1. non-polar orthorhombic (Pbcn) HfO2 with Sc on 3.12% of the cation sites and P on 3.12% of the cation sites, stress-free, one quasi-random Hf30ScPO64 cell: r²SCAN+rVV10 mean atomic charge of Sc from Bader analysis 2.14 e, mean atomic charge of Hf from Bader analysis 2.73 e, mean atomic charge of P from Bader analysis 3.83 e, mean atomic charge of O from Bader analysis -1.38 e